crystal, symmetry, method, remark, energy relative to the C2221 phase [meV atom⁻¹]
SiO2, I-42d, r2SCAN+rVV10, doubtful: it includes the strain energy of another functional's geometry, -1.77